Computed values

We ran HSE06-D3(BJ) on r2SCAN+rVV10 geometries on an antiparallel bilayer of SnS2 on GaSe in AbbA BaC stacking (sites lettered from the bottom, anions in capitals, strained to a common lattice) (remark: not checked against measurements) and found that its electrostatic potential difference (vacuum above minus vacuum below) is -46.5 mV. We ran r2SCAN+rVV10 on the reaction O-H* + O-SiHCl2* → (O)2SiHCl* + HCl (later ligand exchange; following O-H* + SiHCl3 → O-SiHCl2* + HCl; the grafted Si is bonded to one O of the surface) on amorphous InGaZnO4 surface with an OH density of 6.9 nm⁻² (1.16 nm² simulation cell) (remark: may be largely strain; one patch of a glass that a learned potential made) and found that its d_Si-O (new bond, final state) is 1.61 Å. We ran rev-vdW-DF2 on adsorbed cyclo-C(CH2CH3)CH2CH2CH2CH2 on the (110) surface of molybdenum (remark: this method missed its lab check) and found that its reaction energy of formation from gaseous CH4 and gaseous H2 is 4.30 eV. We ran rev-vdW-DF2 on the reaction Mo(N(CH3)2)3* → Mo(N(CH3)2)2* + N(CH3)2* on Mo/N-terminated β-Mo2N(001) (remark: this method puts whole depositions too far uphill) and found that its ΔE_rxn (species adsorbed separately) is 0.08 eV. We ran RPBE//rev-vdW-DF2 on the dissociation of cyclo[C(CH2CH3)(SiCl3)CHCHCHCH]* into cyclo[C(CH2CH3)(SiCl2)CHCHCHCH]* and Cl* on the Si-terminated IrSi(011) surface (axes b < a < c) and found that its reaction barrier measured from the adsorbed reactant is 2.37 eV and its E_a,app (from the gas-phase reactant) is 2.27 eV. We ran rev-vdW-DF2 on Al(CH3CH(CH3)O)I adsorbed on Al-terminated γ-TiAl(110) and found that its shortest Al–Ti bond length between adsorbate and surface is 2.60 Å, its minimum Al(ads)-Al(surf) bond distance is 2.74 Å, its shortest O–Al bond length between adsorbate and surface is 1.92 Å, its r(C–C) within the adsorbate is 1.52 Å, its Al–O bond distance in the adsorbate is 1.85 Å and its C–O bond distance in the adsorbate is 1.47 Å. When the reaction O-[C3H9Si]* + Zr(NMe2)4 → O-Zr(NMe2)3* + [C3H9Si]NMe2 (Zr(NMe2)4 = tetrakis(dimethylamido)zirconium) at a full inhibitor layer of (dimethylamino)trimethylsilane (bound by SiMe3(NMe2) + H* → SiC3H9* + C2H7N; 2.8 per nm²) on amorphous SiO2 surface with an OH density of 4.1 nm⁻² (lateral cell area 1.45 nm², under 10 Pa of gas) is calculated with transition-state theory on optB88-vdW//r2SCAN+rVV10 (remark: not checked against measurements; one patch of a glass that a learned potential made; the slab has a lower form; with estimated vibrations), the log10 of the site-normalised net rate (s⁻¹) at 150 °C, parallel reactions not considered is -22.0, the log10 of the site-normalised net rate (s⁻¹) at 250 °C, parallel reactions not considered is -19.0 and the log10 of the site-normalised net rate (s⁻¹) at 350 °C, parallel reactions not considered is -17.0. We ran r2SCAN+rVV10//rev-vdW-DF2 on the reaction BH2N(C(CH3)(NCH3))(CH3)* → Me-amd* + BH2* on Ru(0001) (Me-amd: N,N'-dimethylacetamidinate) (remark: the same calculation in rev-vdW-DF2 missed its lab check) and found that its reaction barrier measured from the adsorbed reactant is 0.94 eV and its E_a,app (from the gas-phase reactant) is -3.08 eV. When an O atom (bonded to 2 In and 1 Zn; 3.81 Å from the defect) at an O vacancy (charge +2; the missing O was bonded to 2 In and 2 Zn; nearest metals Zn at 2.1 Å, In at 2.4 Å, In at 2.5 Å, Zn at 2.5 Å and In at 3.2 Å) in a-In–Ga–Zn–O with cation ratio In:Ga:Zn = 3:1:2 is calculated with HSE06 on r2SCAN geometries (remark: such values missed their lab check; a learned potential made the glass; the sign means little, as η is near 1), the NQCC C_Q for ¹⁷O is -3.55 MHz. When the gas-phase reaction AsH2Et → AsH + C2H6 is calculated with r2SCAN-D4//PBE0-D3(BJ) (remark: not checked against measurements), the ΔrH(298 K) is 122.1 kJ mol⁻¹. When the etch step (*N)2(*NH)SiF + H2O(g) → (*N)2SiF(OH)···*NH2 (H2O adding across the Si-N back bond (to *NH); biaxially strained by +4%) on β-Si3N4(0001) with a mixed termination of 6.0 NH2 nm⁻² and 6.0 NH nm⁻² (lateral cell size: 1.62 nm²) is calculated with rev-vdW-DF2//r2SCAN+rVV10 (remark: not checked against measurements), the reactant adsorption energy (negative if bound) is -0.40 eV and the product energy relative to the separated reactants is 0.47 eV. We ran r2SCAN+rVV10 on AlCl3 adsorbed on a clean 4H-SiC (11-20) slab (adsorbed without dissociation, 0.93/nm²) and found that its slab deformation energy is 0.57 eV, its adsorbate contribution to the deformation energy is 1.36 eV, its interaction energy of the deformed adsorbate and surface is -5.55 eV, its non-local dispersion part of the adsorption energy is -0.43 eV, its change in zero-point energy upon adsorption is 0.04 eV and its highest harmonic vibrational frequency of the adsorbate is 799 cm^-1.